DFT results

| Formula | Symmetry | Case | Theory | Result | observed |
|---|---|---|---|---|---|
| Ba16O15Se | Im-3m | - | r2SCAN0 | ρ_calc 5.94 g/cm^3; energy relative to competing phases 58 meV per atom | - |
| PtSbTe | P2_13 | - | r2SCAN+rVV10 | ρ_calc 10.40 g/cm^3; cohesive energy Ec 4.24 eV atom⁻¹; Fermi-level density of states 0.43 per eV per atom | - |
| Pb3ZrTi2O9 | Pmm2 | - | r2SCAN meta-GGA | ρ_calc 7.76 g/cm^3; energy relative to competing phases 22 meV per atom; cohesive energy Ec 5.84 eV atom⁻¹ | - |
| Li2BaGeS4 | I-42m | - | r2SCAN meta-GGA | ρ_calc 3.23 g/cm^3; energy relative to competing phases -24 meV per atom; cohesive energy Ec 4.05 eV atom⁻¹ | density 3.303 g/cm³ (tetragonal, X-ray density) |
| wolframite-type nickel tungstate | - | - | r2SCAN+U+rVV10 | ρ_calc 7.99 g/cm^3; energy relative to competing phases -73 meV per atom | - |
| Th2MgGe2 | P4/mbm | - | r2SCAN meta-GGA | ρ_calc 8.64 g/cm^3; energy relative to competing phases 76 meV per atom; cohesive energy Ec 4.94 eV atom⁻¹; Fermi-level density of states 0.68 per eV per atom | - |
| chalcopyrite magnesium germanium arsenide | - | - | r2SCAN meta-GGA | ρ_calc 4.16 g/cm^3; energy relative to competing phases 7 meV per atom; cohesive energy Ec 3.19 eV atom⁻¹ | - |
| BiInS | Pnma | - | r2SCAN+rVV10 | ρ_calc 6.84 g/cm^3; energy relative to competing phases -6 meV per atom; cohesive energy Ec 3.23 eV atom⁻¹ | - |
| ZrSe3 | P21/m | - | rev-vdW-DF2 | ρ_calc 5.71 g/cm^3; energy relative to competing phases -55 meV per atom | - |
| alpha-cadmium phosphide | - | - | r2SCAN+rVV10 | ρ_calc 5.65 g/cm^3; energy relative to competing phases -17 meV per atom; cohesive energy Ec 2.34 eV atom⁻¹ | density 5.6 g/cm³ (300 K, X-ray) |
| Ba2Zn2(PO4)2(SeO3) | P2_1/c | - | r2SCAN meta-GGA | ρ_calc 4.55 g/cm^3; energy relative to competing phases -6 meV per atom; cohesive energy Ec 5.03 eV atom⁻¹ | - |
| La3ZrIn12 | P4/mmm | - | r2SCAN meta-GGA | ρ_calc 7.57 g/cm^3; energy relative to competing phases 17 meV per atom; cohesive energy Ec 3.41 eV atom⁻¹; Fermi-level density of states 0.44 per eV per atom | - |
| zinc-blende ZnTe | - | - | r2SCAN meta-GGA | ρ_calc 5.61 g/cm^3; energy relative to competing phases -402 meV per atom; cohesive energy Ec 2.44 eV atom⁻¹ | density 5.72 g/cm³, cohesive energy 109 kcal/mol |
| Ag7In(P2O7)4 | C2 | - | r2SCAN meta-GGA | ρ_calc 4.73 g/cm^3; energy relative to competing phases 22 meV per atom; cohesive energy Ec 4.60 eV atom⁻¹ | - |
| ZrV3O9 | P-1 | - | r2SCAN+U | ρ_calc 3.42 g/cm^3; energy relative to competing phases 47 meV per atom | - |
| RbPN2 | I-42d | - | r2SCAN+rVV10 | ρ_calc 4.61 g/cm^3; cohesive energy Ec 4.21 eV atom⁻¹ | - |
| Mg2CdZn2Se5 | C2 | - | r2SCAN+rVV10 | ρ_calc 4.57 g/cm^3; energy relative to competing phases 20 meV per atom; cohesive energy Ec 3.23 eV atom⁻¹ | - |
| SrLu7Nb8C16 | P-1 | - | r2SCAN meta-GGA | ρ_calc 9.13 g/cm^3; energy relative to competing phases 104 meV per atom; cohesive energy Ec 6.96 eV atom⁻¹; Fermi-level density of states 0.16 per eV per atom | - |
| Ba2CaSeO6 | Fm-3m | - | r2SCAN meta-GGA | ρ_calc 5.89 g/cm^3; cohesive energy Ec 4.95 eV atom⁻¹ | - |
| Cu8AlSi2 | Immm | - | r2SCAN meta-GGA | ρ_calc 7.28 g/cm^3; energy relative to competing phases 41 meV per atom; cohesive energy Ec 4.09 eV atom⁻¹; Fermi-level density of states 0.24 per eV per atom | - |
| Hg4Te3S | P-43m | - | r2SCAN+rVV10 | ρ_calc 7.82 g/cm^3; energy relative to competing phases 33 meV per atom; cohesive energy Ec 1.84 eV atom⁻¹; Fermi-level density of states 0.01 per eV per atom | - |
| Sr3Bi4Cu2O12 | P1 | no spin | r2SCAN meta-GGA | ρ_calc 7.47 g/cm^3; cohesive energy Ec 4.28 eV atom⁻¹ | - |
| Ag8Al7NbO16 | P-3m1 | - | r2SCAN meta-GGA | ρ_calc 6.30 g/cm^3; energy relative to competing phases 150 meV per atom; cohesive energy Ec 5.19 eV atom⁻¹; Fermi-level density of states 0.19 per eV per atom | - |
| NiGeTeO6 | P-31c | - | r2SCAN+U | ρ_calc 6.19 g/cm^3; energy relative to competing phases 18 meV per atom | - |
| U2Co21B6 | Fm-3m | - | r2SCAN meta-GGA | ρ_calc 10.05 g/cm^3; energy relative to competing phases 6 meV per atom; cohesive energy Ec 5.26 eV atom⁻¹; Fermi-level density of states 0.84 per eV per atom | - |
| RbSrBO3 | P6_3/mmc | - | r2SCAN meta-GGA | ρ_calc 4.10 g/cm^3; energy relative to competing phases 22 meV per atom; cohesive energy Ec 5.57 eV atom⁻¹ | - |
| Nb5GaC2 | Immm | - | r2SCAN meta-GGA | ρ_calc 7.99 g/cm^3; energy relative to competing phases 203 meV per atom; cohesive energy Ec 6.66 eV atom⁻¹; Fermi-level density of states 0.34 per eV per atom | - |
| Cd6MnO8 | Fm-3m | - | r2SCAN meta-GGA | ρ_calc 7.17 g/cm^3; energy relative to competing phases 21 meV per atom; cohesive energy Ec 3.57 eV atom⁻¹ | - |
| La3GaBr3 | Pm-3m | - | r2SCAN+rVV10 | ρ_calc 5.29 g/cm^3; energy relative to competing phases -36 meV per atom; cohesive energy Ec 4.49 eV atom⁻¹; Fermi-level density of states 0.23 per eV per atom | - |
| InMoO4 | Cmmm | - | r2SCAN+U | ρ_calc 6.31 g/cm^3; energy relative to competing phases 8 meV per atom | - |
| SrCaSi | Pnma | - | r2SCAN meta-GGA | ρ_calc 2.85 g/cm^3; energy relative to competing phases -19 meV per atom; cohesive energy Ec 3.40 eV atom⁻¹ | - |
| Fe2Be | I4/mcm | - | r2SCAN meta-GGA | ρ_calc 6.55 g/cm^3; energy relative to competing phases 57 meV per atom; cohesive energy Ec 4.44 eV atom⁻¹; Fermi-level density of states 0.50 per eV per atom | - |